Within r²SCAN+U, Mn4O7 [P-1] is found to have a formation energy of -1.88 eV per atom. Within r²SCAN+rVV10, Rh2MnTe4 [Fd-3m] is found to have a formation energy of -0.45 eV per atom. Cu2BaSi3 [Cmcm] was studied in r²SCAN, where its formation energy equals -0.22 eV per atom. Within r²SCAN+rVV10, NiMnTeS [R3m] is found to have a formation energy of -0.53 eV per atom. Within r²SCAN+rVV10, C6H20CuN4O6 [P-1] is found to have a formation energy of -0.55 eV per atom. Fe13Si2 [C2/m] was studied in r²SCAN, where its formation energy equals -0.13 eV per atom. Within r²SCAN+rVV10, CdHg3Se4 [I-42m] is found to have a formation energy of -0.35 eV per atom. Within r²SCAN+rVV10, C2H3CuO2 [P2_1/m] is found to have a formation energy of -0.58 eV per atom.